Computed values

## TiCrNiAl (F-43m), +2.4% uniaxial strain along [001]
r2SCAN results
volume: 14 Å³ per atom

## calcium tin lead selenide Ca3Sn2PbSe6 (C2/m)
SevenNet-0 (machine-learned potential) results
volume: 28 Å³ per atom

## Ta-Mo compound TaMo5 (Cmmm), at 15 GPa
PBEsol results
density of states within about 0.2 eV of the Fermi energy: 0.492 states/eV per atom

## La-Ag-Zn-Ga compound LaAgZnGa2 (I-4m2)
HSE06 results
formation enthalpy: -0.5 eV/atom

## ordered RbIn0.5Al0.5S2 (P2/m)
r2SCAN results
electron effective mass: 0.36 m₀

## barium indium gold arsenide Ba2InAuAs2 (P-6m2)
SevenNet-0 (machine-learned potential) results
lowest Γ-point phonon frequency excluding acoustic modes (imaginary reported as negative): -64.88 cm⁻¹

## Li3Ag3In2Al4Se12 (I-4)
r2SCAN results
volume: 25 Å³ per atom

## Nb2PtS4Se2 (P3m1)
LDA results
formation enthalpy: -0.8 eV/atom